| Compound | Case | Theory | Remark | Result |
|---|---|---|---|---|
| *CH3OH → *CH3O + *H over Ru(10-11) | - | RPBE//rev-vdW-DF2 | - | activation barrier from the adsorbed reactant 0.70 eV; energy of the transition state relative to the gas-phase reactant 0.47 eV |
| reaction CHC* → CH* + C* on Si-terminated ZrSi2(021) (axes c < a < b) | - | rev-vdW-DF2 | this method missed its lab check | activation barrier from the adsorbed reactant 1.15 eV |
| the reaction NH* → H* + N* on Rh(111) precovered with 13.9 F per nm² | 1.01 nm² cell | r²SCAN+rVV10//rev-vdW-DF2 | the same calculation in rev-vdW-DF2 missed its lab check on clean surfaces' barriers; the slab's lower magnetic state isn't used | activation barrier from the adsorbed reactant 2.02 eV; energy of the transition state less that on the clean surface, both relative to the gas 2.11 eV |
| reaction Al(CH3)* → Al* + CH3* on Al/Sc-terminated Al3Sc(111) precovered with 13.8 Al per nm² | 1.16 nm² of surface per periodic cell | RPBE//rev-vdW-DF2 | - | activation barrier from the adsorbed reactant 1.09 eV; reverse activation barrier from the separately adsorbed products 0.50 eV; energy of the transition state less that on the clean surface, both relative to the gas 0.00 eV |
| *SiH2N(CH3)2 → *SiHN(CH3)2 + *H over Mo(110) | - | rev-vdW-DF2 | this method missed its lab check | activation barrier from the adsorbed reactant 0.19 eV |
| the reaction CH3CH2O* → CH3CHO* + H* on W(110) | - | r²SCAN+rVV10//rev-vdW-DF2 | the same calculation in rev-vdW-DF2 missed its lab check | activation barrier from the adsorbed reactant 0.80 eV |
| the reaction Ni(iPr-amd)2* → Ni(CH3CH(CH2)NC(CH3)NCH(CH3)CH3)(iPr-amd)* + H* on Al/Ni-terminated NiAl(110) precovered with 7.3 CH3 per nm² | 1.64 nm² cell, iPr-amd: N,N'-diisopropylacetamidinate | RPBE//rev-vdW-DF2 | the reactant is unbound in this method, so this means little | activation barrier from the adsorbed reactant 2.49 eV |
| reaction Al(C2H5)(dmap)* → Al(C2H5)* + dmap* on Al-terminated θ-CuAl2(001) | dmap: 1-dimethylamino-2-propoxide | optB88-vdW//rev-vdW-DF2 | the same calculation in rev-vdW-DF2 missed its lab check; DFT didn't follow the whole path | activation barrier from the adsorbed reactant 1.00 eV |
| dissociation of adsorbed CH3CHCHC(CH3)O into adsorbed CH3CCHC(CH3)O and H on the Co/Si-terminated CoSi(100) surface | - | optB88-vdW//rev-vdW-DF2 | the same calculation in rev-vdW-DF2 missed its lab check | activation barrier from the adsorbed reactant 1.01 eV; energy of the transition state relative to the gas-phase reactant -1.18 eV |
| decomposition of surface-bound cyclo[CH(SiH3)CHCHCHCH] to surface cyclopentadienyl and surface SiH3 on CoSi2(110) terminated by both Co and Si | - | r²SCAN+rVV10//rev-vdW-DF2 | the same calculation in rev-vdW-DF2 missed its lab check; it probably has a faster way to split | activation barrier from the adsorbed reactant 1.97 eV; energy of the transition state relative to the gas-phase reactant 0.27 eV |
| CH3CHCH* dissociation to CH3CCH* + H* over ε-TaN(10-11) with N termination | - | r²SCAN+rVV10//rev-vdW-DF2 | the same calculation in rev-vdW-DF2 missed its lab check | activation barrier from the adsorbed reactant 0.57 eV |
| Ti(NH2)I3(ads) → TiI3(ads) + NH2(ads) on mixed-terminated (N/Ti) TiN(100) | - | optB88-vdW//rev-vdW-DF2 | the same calculation in rev-vdW-DF2 missed its lab check | activation barrier from the adsorbed reactant 1.63 eV |
| surface reaction Ni(CH3N(CH3)CH2C(CH3)O)(ads) → Ni(ads) + CH3N(CH3)CH2C(CH3)O(ads) on NiSi2(111) (Si termination) | - | optB88-vdW//rev-vdW-DF2 | the same calculation in rev-vdW-DF2 missed its lab check; the surface itself rearranges; an earlier saddle may be higher | activation barrier from the adsorbed reactant 0.56 eV |
| AlHCl* dissociation to AlH* + Cl* on the (110) face of the γ phase of TiAl, Al-terminated | - | optB88-vdW//rev-vdW-DF2 | the same calculation in rev-vdW-DF2 missed its lab check | activation barrier from the adsorbed reactant 0.25 eV |
| surface reaction Al(CH3)F2_ads → AlF2_ads + CH3_ads on Al3Ti(110), Al termination | - | r²SCAN+rVV10//rev-vdW-DF2 | the same calculation in rev-vdW-DF2 missed its lab check; the top lies below the separated reactants or products | activation barrier from the adsorbed reactant 0.53 eV; energy of the transition state relative to the gas-phase reactant -1.57 eV |
| reaction RhCp(CO)2* → Rh(cyclo[CCHCHCHCH])(CO)2* + H* on Si-terminated MnP-type RhSi(011) (axes b < a < c) | - | RPBE//rev-vdW-DF2 | - | activation barrier from the adsorbed reactant 1.50 eV; energy of the transition state relative to the gas-phase reactant 1.05 eV |
| the reaction CH3NCH* → CH2NCH* + H* on Al/Ir-terminated IrAl(110) | - | RPBE//rev-vdW-DF2 | - | activation barrier from the adsorbed reactant 1.24 eV |
| *CH3CH(CH)NC(CH3)NCH(CH2)CH3 → *CH3CH(CH)NC(CH3)NCH(CH)CH3 + *H over Co(0001) | - | r²SCAN+rVV10//rev-vdW-DF2 | the same calculation in rev-vdW-DF2 missed its lab check; its magnetic state may differ from rev-vdW-DF2's | activation barrier from the adsorbed reactant 0.76 eV |
| decomposition of surface-bound SiCl2CH3 to SiClCH3* and Cl* on Ru/Si-terminated CsCl-type RuSi (110) | - | RPBE//rev-vdW-DF2 | - | activation barrier from the adsorbed reactant 0.78 eV |
| Mo(NH)F4* → Mo(NH)F3* + F* on the Mo/N-terminated β-Mo2N(001) surface | - | rev-vdW-DF2 | this method missed its lab check | activation barrier from the adsorbed reactant 0.62 eV |
| elementary step cyclo[C(CH2)CHCHCHCH]* → cyclo[C(CH2)CCHCHCH]* + H* on ScSi(010) (Sc/Si termination, lattice parameters c < a < b) | - | optB88-vdW//rev-vdW-DF2 | the same calculation in rev-vdW-DF2 missed its lab check | activation barrier from the adsorbed reactant 1.62 eV; energy of the transition state relative to the gas-phase reactant -1.58 eV |
| dissociation of adsorbed MoO2Cl into MoO2* and Cl* on Si-terminated t-MoSi2(112) (tetragonal) | - | optB88-vdW//rev-vdW-DF2 | the same calculation in rev-vdW-DF2 missed its lab check; the surface itself rearranges | activation barrier from the adsorbed reactant 0.36 eV |
| SiCl3F* → SiCl3* + F* on the Si-terminated Mo3Si(110) surface | - | rev-vdW-DF2 | this method missed its lab check; DFT didn't follow the whole path | activation barrier from the adsorbed reactant 0.43 eV; energy of the transition state relative to the gas-phase reactant 0.02 eV |
| elementary step *SiCH3 → *CH3 + *Si on the Ni/Si-terminated (111) facet of NiSi | - | rev-vdW-DF2 | this method missed its lab check | activation barrier from the adsorbed reactant 1.18 eV |